DFT results

Within DFT-r2SCAN, trigonal CsH6IrPb (P3m1, trigonal) is found to have a volume per atom of 15.7 A^3/atom.

Within PET-OMat-S+D3(BJ) (machine-learned potential), orthorhombic AlIn3Sb4 (Amm2, orthorhombic) is found to have a volume per atom of 33.5 A^3/atom.

trigonal Pt3S8Zr (P-3m1, trigonal) was studied in PET-OMat-S+D3(BJ) (machine-learned potential), where its volume per atom equals 19.2 A^3/atom.

Within DFT-PBEsol, orthorhombic AlO (Imm2, orthorhombic) is found to have a volume per atom of 14.7 A^3/atom.